Computed values

MgZr2Rh (P4mm) by r²SCAN => average DOS within approximately ±0.2 eV of the Fermi level 0.453 states/eV per atom, mean Fermi speed 3.990 10⁵ m/s